Computed values

With r2SCAN+U, we obtain for CrTaO₄ (P2/m) a largest local moment of 2.45 μ_B, a μ_0M of 0.00 T and an energy by which FM order is favored over the best competing order of -4.1 meV per magnetic atom.
Calculations on CaMgSn₂S₄ (R3̄m) with HSE06 yield a calculated band gap E_g of 1.50 eV.
Calculations on Bi₂FeGaO₆ (R3) with r2SCAN+U yield a largest local moment of 3.93 μ_B, a μ_0M of 0.00 T and an energy by which FM order is favored over the best competing order of -17 meV per magnetic atom.
With r2SCAN, we obtain for NaIn2GaSe3 (Pnnm) a calculated E_P at the smallest direct gap of 1.39 eV.